Computed values

According to rSCAN, orthorhombic magnesium cadmium zinc oxide MgCdZn3O5 (space group Imm2) has an electron effective mass of 0.21 electron masses.

At the r2SCAN meta-GGA level, tetragonal tin zinc selenide SnZn4Se5 (space group I-4) shows an electron effective mass of 0.57 electron masses.

At the HSE06 hybrid DFT level, tetragonal cesium rubidium osmium oxide CsRbOsO4 (space group I-4) shows an electron effective mass of 2.91 electron masses.

According to LMBJ, rhombohedral BaB2HfO6 (space group R-3) has an electron effective mass of 1.90 electron masses.

At the GGA-PBEsol level, HgZn2SeTe2 (space group Imm2) shows an electron effective mass of 0.03 electron masses.

According to GGA-PBEsol, monoclinic Mg2Cd2Zn2SO5 (space group C2) has an electron effective mass of 0.16 electron masses.

At the AM05 level, trigonal Al4PAsSb2 (space group P3m1) shows an electron effective mass of 0.21 electron masses.

At the r²SCAN+rVV10 level, monoclinic Mg3ZnS3Te (space group Pm) shows an electron effective mass of 0.24 electron masses.

According to vdW-DF-C09, orthorhombic zinc diphosphide (space group Pna21) has an electron effective mass of 0.49 electron masses.

At the LMBJ level, tetragonal Fr2AsOCl5 (space group I4mm) shows an electron effective mass of 1.56 electron masses.

According to mBEEF, triclinic RbAuSeSO8 (space group P1) (remark: doubtful) has an electron effective mass of 4.25 electron masses.

At the HSE06 hybrid DFT level, tetragonal AuLiCuPSe4 (space group I-4) shows an electron effective mass of 0.17 electron masses.

According to PBEsol+D3, trigonal Mg2In2S3Te2 (space group P-3m1) has an electron effective mass of 0.31 electron masses.

At the GGA-PBEsol level, Ga4As2PSb (space group I-4) shows an electron effective mass of 0.03 electron masses.

At the AM05 level, triclinic Cs2KRbAgAuP2 (space group P1) (remark: doubtful) shows an electron effective mass of 0.35 electron masses.

According to r2SCAN meta-GGA, orthorhombic BAl3P2As2 (space group Pmm2) has an electron effective mass of 0.35 electron masses.